First-principles data

An O atom (bonded to 1 In, 2 Ga and 1 Zn; 3.92 Å from the defect) at an O vacancy holding one H (charge -1; as H on metal; the missing O was bonded to 2 In and 2 Zn; nearest metals In at 1.5 Å, In at 2.1 Å, Zn at 2.5 Å, Zn at 2.6 Å and Ga at 3.9 Å) in low-density amorphous InGaZnO4 (5.24 g/cm³) was studied in HSE06 on r²SCAN geometries (remark: such values missed their lab check; a learned potential made the glass; metals trap two of the electrons, and in HSE06 such forms are almost never as stable as charge +1), where its NQCC C_Q for ¹⁷O equals 2.93 MHz.
The etch step (*O)SiF3 + SF4(g) → *OSF3 + SiF4(g) (SF4 breaking the last Si-O back bond; once the site has reacted with 2 HF) on SiO2(101) surface in the α-cristobalite phase with a silanol number of 4.9 OH/nm² (single silanols) (1.63 nm² supercell) was studied in r²SCAN+rVV10 (remark: not checked against measurements; a better way to the gas may need less), where its desorption energy E_des of the volatile product equals 0.32 eV.